First-principles data

compound	space group	case	theory	remark	result
tetragonal LiHg<sub>2</sub>InSe<sub>2</sub>S<sub>2</sub>	P-4, No. 81	+2% biaxial (001) strain at constant perpendicular cell length	rSCAN	-	hole effective mass (harmonic mean over directions) 0.336 m0
orthorhombic BaPbHf<sub>2</sub>O<sub>6</sub>	Pmm2, No. 25	-	DFT (LDA)	doubtful	hole effective mass (harmonic mean over directions) 1.569 m0
monoclinic K<sub>2</sub>PbCd<sub>2</sub>Te<sub>4</sub>	C2/m, No. 12	-	DFT (PBEsol)	-	hole effective mass (harmonic mean over directions) 0.532 m0
monoclinic C<sub>7</sub>H<sub>8</sub>As<sub>2</sub>O<sub>2</sub>	Cc, No. 9	-	AK13	doubtful	hole effective mass (harmonic mean over directions) 3.834 m0
trigonal Cu<sub>2</sub>SrSe<sub>2</sub>	P-3m1, No. 164	-	LDA (VWN)	-	hole effective mass (harmonic mean over directions) 0.163 m0
monoclinic C<sub>6</sub>Br<sub>3</sub>F<sub>3</sub>	C2/c, No. 15	-	rev-vdW-DF2	doubtful	hole effective mass (harmonic mean over directions) 3.163 m0
tetragonal CdPb<sub>4</sub>Se<sub>5</sub>	I4/mmm, No. 139	biaxial ε<sub>∥</sub> = +2%, (110) plane	rSCAN	-	hole effective mass (harmonic mean over directions) 0.232 m0; total energy per atom referenced to zero strain 8.125 meV/atom; mean in-plane stress (negative in compression) 2.189 GPa
trigonal ordered Mg<sub>0.375</sub>Zn<sub>0.625</sub>S<sub>0.75</sub>Se<sub>0.25</sub>	P3m1, No. 156	at the lattice parameters of Cd<sub>3</sub>Zn<sub>5</sub>S<sub>6</sub>Se<sub>2</sub>	DFT (r2SCAN)	-	hole effective mass (harmonic mean over directions) 0.495 m0
tetragonal Zn<sub>2</sub>InPN<sub>4</sub>	I-4, No. 82	-	DFT (r2SCAN)	doubtful	hole effective mass (harmonic mean over directions) 0.969 m0
Sr2ScIn3O8	R-3m	-	r2SCAN+rVV10	doubtful	hole effective mass (harmonic mean over directions) 2.152 m0
triclinic C<sub>13</sub>H<sub>12</sub>Cl<sub>2</sub>N<sub>2</sub>OZn	P-1, No. 2	-	rVV10	doubtful: the cell isn't fully relaxed	hole effective mass (harmonic mean over directions) 9.182 m0
hexagonal RbScS<sub>2</sub>	P6<sub>3</sub>/mmc, No. 194	-	LMBJ	-	hole effective mass (harmonic mean over directions) 0.772 m0
monoclinic ordered SnS<sub>0.5</sub>Se<sub>1.5</sub>	C2/m, No. 12	ordered C2/m structure with 46% unlike-atom pairs	r2SCAN+D3(BJ)	-	hole effective mass (harmonic mean over directions) 0.649 m0; energy relative to the Cm ordering with 50% unlike pairs 0.186 meV/atom
monoclinic C<sub>2</sub>H<sub>6</sub>Hg<sub>2</sub>O<sub>6</sub>S<sub>2</sub>	C2/c, No. 15	P = 6 GPa	r2SCAN+D4	-	hole effective mass (harmonic mean over directions) 1.749 m0
trigonal Hf<sub>2</sub>SnSSe<sub>5</sub>	P3m1, No. 156	-	r2SCAN+rVV10	-	hole effective mass (harmonic mean over directions) 0.295 m0
trigonal Pb<sub>5</sub>CdSeTe<sub>5</sub>	P3m1, No. 156	at the lattice parameters of Pb<sub>5</sub>ZnSeTe<sub>5</sub>	DFT (PBEsol)	-	hole effective mass (harmonic mean over directions) 0.177 m0
tetragonal AgPbSeF	P4/nmm, No. 129	biaxial ε<sub>∥</sub> = -1%, (001) plane	r2SCAN+rVV10	-	hole effective mass (harmonic mean over directions) 0.657 m0
trigonal TlMgSbBr<sub>6</sub>	P-31m, No. 162	-	SCAN+rVV10	doubtful: it relaxed to a cell whose proportions differ from the given one's by over 8%	hole effective mass (harmonic mean over directions) 1.561 m0; energy relative to the P312 ordering 36.47 meV/atom
trigonal ordered Hf<sub>0.8</sub>Zr<sub>0.2</sub>S<sub>1.2</sub>Se<sub>0.8</sub>	P3m1, No. 156	P = 0.5 GPa	r2SCAN+D3(BJ)	-	hole effective mass (harmonic mean over directions) 0.341 m0
tetragonal CuGaSiTe<sub>4</sub>	I-4, No. 82	-	mTASK	-	hole effective mass (harmonic mean over directions) 0.356 m0
monoclinic PbGe<sub>2</sub>Cl<sub>6</sub>	C2/m, No. 12	uniaxial [100] strain of -1%	rev-vdW-DF2	-	hole effective mass (harmonic mean over directions) 3.055 m0
AuPS2	Pm	-	vdW-DF3-opt2	-	hole effective mass (harmonic mean over directions) 0.815 m0
Pb3Nb2O8	R-3m	-	optB88-vdW	-	hole effective mass (harmonic mean over directions) 0.929 m0
monoclinic ordered CsAl<sub>0.5</sub>Ga<sub>0.5</sub>S<sub>2</sub>	C2, No. 5	-	DFT (LDA)	doubtful	hole effective mass (harmonic mean over directions) 2.081 m0